BiSbTe₃ [#10], Mn in an interstitial position, an ordered alloy / r²SCAN+rVV10 / distance from the Mn atom to its nearest neighbour, Te (charge +2): 2.86 Å